Calculated properties

When L10-ordered MnGa (at 3 GPa) is calculated with GGA-PBE, the volume change is -2.042 %.